We ran BEEF-vdW on Ga<sub>4</sub>NPAs<sub>2</sub> (space group P-4m2, #115) and found that its average volume per atom is 19.9 A^3/atom.